First-principles data

Task: estimate the ωB97M-V//r²SCAN+rVV10 result for the reaction Al(CH3)* + F* + CH4(g) → Al(CH3)2* + HF(g) at a top Al atom (originally bonded to 5 F) on fivefold-coordinated site on the α-AlF3 (01-12) surface (surface unit cell of 1.92 nm²) (remark: not checked against measurements; a state may be metastable).
Answer: energy of reaction for ligand uptake 3.15 eV

Q: What does HSE06-D3(BJ)//r²SCAN+rVV10 give for the reaction Hf* + CO(g) → Hf(CO)* at a top Hf atom (originally bonded to already come out onto the surface, 6.3 Å from its site, and has 6 F) on fluorinated monoclinic HfO2(-111), with 18.3 F per nm² (in a rebuilt form of the surface, 1.31 nm² cell) (remark: not checked against measurements; a state may be metastable; the surface has many rebuilt forms, and lower ones may exist; the surface is metastable, as it has a lower form)?
A: The energy of reaction for ligand uptake is -0.13 eV.

Q: What does r²SCAN+rVV10 give for the reaction AlCl* + F* + SiCl4(g) → AlCl2* + SiFCl3(g) at a top Al atom (originally bonded to 3 F and 3 O) on fluorinated α-Al2O3(0001) with 10.2×10¹⁴ F/cm² (on a reconstructed surface, cell area 1.37 nm²) (remark: not checked against measurements; a state may be metastable; the starting site has a lower form; the surface has many rebuilt forms, and lower ones may exist)?
A: The energy of reaction for ligand uptake is -0.08 eV.

Q: What does HSE06-D3(BJ)//r²SCAN+rVV10 give for the reaction Zr* + CH3COOH(g) → Zr(CH3COO)* + H* (on O) at a top Zr atom (originally bonded to 6 O) on unmodified (-111) face of monoclinic-phase ZrO2 (surface unit cell of 1.33 nm²) (remark: not checked against measurements)?
A: The energy of reaction for ligand uptake is -2.75 eV.

Task: estimate the ωB97M-V//r²SCAN+rVV10 result for the reaction Sr* + F* + Zn(C2H5)2(g) → Sr(C2H5)* + ZnF(C2H5)(g) at a top Sr atom (originally bonded to 7 F) on (111)-oriented SrF2 surface (surface unit cell of 1.29 nm²) (remark: not checked against measurements).
Answer: energy of reaction for ligand uptake 1.99 eV

Task: estimate the rev-vdW-DF2//r²SCAN+rVV10 result for the reaction In* + Hhfac(g) → In(hfac)* + H* (on O) at a top In atom (originally bonded to 5 O) on (111)-oriented bixbyite In2O3 with a clean surface (surface unit cell of 1.78 nm²) (remark: not checked against measurements; a state may be metastable).
Answer: energy of reaction for ligand uptake -1.76 eV

Q: What does HSE06-D3(BJ)//r²SCAN+rVV10 give for the reaction Zr* + NH3(g) → Zr(NH3)* at a top Zr atom (originally bonded to 6 F) on beta-ZrF4 (100) (surface unit cell of 1.54 nm²) (remark: not checked against measurements)?
A: The energy of reaction for ligand uptake is -1.52 eV.

Q: What does HSE06-D3(BJ)//r²SCAN+rVV10 give for the reaction HfBr* + F* + HBr(g) → HfBr2* + HF(g) at the added Hf atom (originally bonded to 6 F) on HfF4(100) with a single HfF4 unit added (surface unit cell of 1.52 nm²) (remark: not checked against measurements)?
A: The energy of reaction for ligand uptake is 0.07 eV.